formula, space group, system, functional, remark, ω_max(Γ) [1/cm]
trigonal MgSnN2 (magnesium tin nitride), #156, (0001) plane strained biaxially by -3%, r2SCAN+D3(BJ), without LO-TO splitting, 701